DFT results

PBEsol run on Ge₅SSe₂Te₂ in Cm, -4.5% equibiaxial strain in (001), other strain components zero finished: calculated band gap = 0.0 eV
r2SCAN run on wurtzite LiF in P6₃mc, under biaxial strain of -1% in the (0001) plane finished: calculated band gap = 8.6 eV [lab value: unstrained LiF (Fm-3m): band gap = 14.2 eV (single crystal, direct)]
GW (G₀W₀@LDA) run on β-GaN, under biaxial strain of +2% in the (001) plane finished: calculated band gap = 2.8 eV [lab value: unstrained GaN (zincblende, F-43m): band gap = 3.3 eV (0 K, direct)]
HSE06 run on MgScSe₂I in I-4m2, +0.75% shear, axes [001] and [100] finished: calculated band gap = 2.7 eV
PBE run on MgZnIn₄O₈ in F-43m, under biaxial strain of -2% in the (001) plane finished: calculated band gap = 1.5 eV
PBEsol run on cuprite Cu₂O, under biaxial strain of +2.4% in the (110) plane finished: calculated band gap = 0.4 eV [lab value: unstrained Cu2O (Pn-3m): band gap = 2.1 eV (direct)]
PBE run on LiCuBr₂ in P-4m2, +1.5% equibiaxial strain in (001), other strain components zero finished: calculated band gap = 1.8 eV
HSEsol run on Sn₅Ge₃Si₄ in P3m1, -3% strain applied along the [1-100] axis finished: calculated band gap = 0.0 eV